(2×1)-O/W(110) with 1/2 ML of O at 3-fold sites, reaction [C4H9S]* + Hf(NMe2)4 → NMe2* + [C4H9S]Hf(NMe2)3 (Hf(NMe2)4 = tetrakis(dimethylamido)hafnium) at a full inhibitor layer of butanethiol (bound by BuSH → C4H9S* + ½ H2; 5.3 per nm²), less one molecule per cell,, lateral cell area 1.70 nm², under 10 Pa of gas / transition-state theory on rev-vdW-DF2//r²SCAN+rVV10 (remark: not checked against measurements; from a constrained structure, not a true saddle; the final products' energy is unknown; the reference layer relaxed to a lower form; with estimated vibrations) / common logarithm of the net per-site reaction rate in s⁻¹ at 150 °C, competition from other reactions ignored: -42.7 / common logarithm of the net per-site reaction rate in s⁻¹ at 250 °C, competition from other reactions ignored: -35.9 / common logarithm of the net per-site reaction rate in s⁻¹ at 350 °C, competition from other reactions ignored: -31.2